gaseous SiH2(AsH3), name: (arsine)dihydridosilicon | ωB97X-D3(BJ) | silicon–hydrogen distance (centre to ligand) 1.522 angstrom | Si–As interatomic distance 2.411 angstrom | angle As-Si-H 85 ° | bond angle ∠(H–Si–H) 94 °
transition state in the aqueous cleavage of the Si-H bond of Si(SiH3)3-H (a cluster model of silicon) by water (helped by H3PO4), 3 further explicit waters, etchant at 1 mol/L, direct path with no adduct; at this point: Si-O forms, Si-H breaks and 4 H transfers | B3LYP-D4/C-PCM | Si–H_LG distance (LG: leaving group) 1.817 angstrom | unsigned wavenumber of the imaginary mode 1038 1/cm | r(Si–O, forming) 1.995 angstrom | angle of the bond being formed to the leaving-group bond 178 °
second transition state in the aqueous cleavage of the Si-H bond of Si(OSiH3)2(SiH3)-H (a cluster model of silicon's native oxide) by HF, 3 further explicit waters, etchant at 1 mol/L, associative path; at this point: Si-H breaks and H transfer | B3LYP-D4/C-PCM | Si–H_LG distance (LG: leaving group) 1.721 angstrom | unsigned wavenumber of the imaginary mode 762 1/cm
intermediate in the aqueous cleavage of the Si-H bond of Si(GeH3)2(SiH3)-H (a cluster model of SiGe) by water, 3 further explicit waters, in pure water, associative path; at this point: adduct | B3LYP-D4/C-PCM | Si–H_LG distance (LG: leaving group) 1.491 angstrom | new Si–O bond length 1.842 angstrom | ∠(new bond, bond to LG) 93 °
gaseous SiH3(nPr), name: propylsilane | ωB97X-D3(BJ) | silicon–hydrogen distance (centre to ligand) 1.489 angstrom | silicon–carbon distance (centre to ligand) 1.873 angstrom | smallest C–Si–H bond angle 110 ° | largest angle subtended at Si by C and H 111 ° | bond angle ∠(H–Si–H) 108 °
the third transition state in the aqueous cleavage of the Si-H bond of Si(AsH2)(SiH3)(OH)-H (a cluster model of silicon with arsenic) by OH⁻, 3 further explicit waters, etchant at 1 mol/L, associative path; at this point: H transfer | B3LYP-D4/C-PCM | Si–H_LG distance (LG: leaving group) 3.334 angstrom | unsigned wavenumber of the imaginary mode 349 1/cm
the reactant complex of the gas-phase oxidative addition Ru(CO)4 + SiH2Cl2 → RuH(SiHCl2)(CO)4, singlet | ωB97X-D3(BJ) | r(Si–H) of the scissile bond 1.47 angstrom | Si-H MBO (bond broken on reaction) 0.95 | Ru–Si separation for the bond created by the reaction 3.44 angstrom | MBO(Ru–Si) for the bond formed during the reaction 0.04 | Ru–H separation for the bond created by the reaction 3.43 angstrom | MBO(Ru–H) for the bond formed during the reaction 0.00
intermediate complex on the reactant side of the transition state for the gas-phase insertion SiH4 + GeH2 → GeH3SiH3, spin-zero state | ωB97X-D3(BJ) | r(Si–H) of the scissile bond 1.56 angstrom | Si-H MBO (bond broken on reaction) 0.65 | Si–Ge separation for the bond created by the reaction 2.89 angstrom | MBO(Si–Ge) for the bond formed during the reaction 0.33 | Ge–H separation for the bond created by the reaction 1.83 angstrom | MBO(Ge–H) for the bond formed during the reaction 0.30
gaseous SiH2FBr, name: bromofluorosilane | ωB97X-D3(BJ) | silicon–hydrogen distance (centre to ligand) 1.472 angstrom | Si–F interatomic distance 1.596 angstrom | Si–Br interatomic distance 2.196 angstrom | angle Br-Si-F 109 ° | angle Br-Si-H 109 ° | angle F-Si-H 108 °
first transition state in the aqueous oxidation of the Si-H bond of SiH2(GeH3)-H (a cluster model of SiGe) by H2O2, 3 further explicit waters, etchant at 1 mol/L, multistep oxidation; at this point: Si-O forms and 2 H transfers | B3LYP-D4/C-PCM | Si–H_LG distance (LG: leaving group) 1.542 angstrom | unsigned wavenumber of the imaginary mode 309 1/cm | r(Si–O, forming) 2.068 angstrom | angle of the bond being formed to the leaving-group bond 177 °
second transition state in the aqueous cleavage of the Si-H bond of SiH2(GeH3)-H (a cluster model of SiGe) by OH⁻, 3 further explicit waters, etchant at 1 mol/L, associative path; at this point: Si-H breaks | B3LYP-D4/C-PCM | Si–H_LG distance (LG: leaving group) 2.308 angstrom | unsigned wavenumber of the imaginary mode 230 1/cm
gas-phase silylation TS for SiH(CH3)3 + Si2H6 → CH3Si(CH3)2SiH3 + SiH4, singlet reaction channel | ωB97X-D3(BJ) | length of the developing silicon–hydrogen bond 1.63 angstrom | Mayer bond order of the forming Si-H bond 0.46